Q: What does PBEsol give for layered perovskite MoSr2O4 (at 3 GPa)?
A: The density of electronic states g(E) within roughly 0.2 eV on either side of the Fermi level is 0.343 states/eV per atom.

Task: estimate the LDA result for Nb2HfPb3O9 [Cmmm] (+2% biaxial strain in the (100) plane).
Answer: density of electronic states g(E) within roughly 0.4 eV on either side of the Fermi level 0.310 states/eV per atom, strain energy Es 7.256 meV per atom and mean in-plane stress σ∥ (positive = tensile) 4.564 GPa